Calculated properties

Task: estimate the DFT-LDA result for In2TeSe (P2/m, No. 10) (remark: doubtful: it includes the strain energy of another functional's geometry).
Answer: excess enthalpy over a mechanical mixture of R-3m InTe and R-3m InSe 9.382 meV atom⁻¹